| formula | case | functional | remark | result |
|---|---|---|---|---|
| amorphous In-Zn oxide (In:Zn = 5:1) | Zn atom (bonded to 3 O and 1 H; to 4 O without the defect; 1.85 Å from the defect) at an O vacancy holding one H (charge +1; as H on metal; the missing O was bonded to 1 In and 2 Zn; nearest metals Zn at 1.8 Å, Zn at 1.9 Å, In at 2.0 Å, In at 3.2 Å and In at 3.7 Å) | HSE06 on r2SCAN geometries | such values missed their lab check; a learned potential made the glass | nuclear quadrupole coupling constant C_Q of ⁶⁷Zn 31.9 MHz |
| α-cristobalite SiO2(101) surface with 4.9 single silanol groups per nm² | loss peak (mostly the antisymmetric deformation of CH3 bonded to Si) in the infrared difference spectrum (after less before, reacting groups only, field normal to the surface, 20 cm-1 line width) of the step O-SiMe3* + BCl3 → O-BCl2* + SiMe3Cl (earlier: SiMe3(NMe2) binds at O-H and loses NMe2 as HNMe2), 1.6 nm² supercell | r2SCAN+rVV10 | such values missed their lab check in r2SCAN+rVV10; the product may have lower forms | harmonic vibrational wavenumber ν̃ 1464 cm-1 |